Computed values

compound; symmetry; system; theory; remark; surface energy σ [J m-2]
MnP-type NiSi; Pnma; (001) surface, thickness t = 8.4 Å; PBE; -; 1.84
NaHfGa8; C2/m; (010) surface, 4.5 Å film; PBE; doubtful: it includes the strain energy of another functional's geometry; 0.51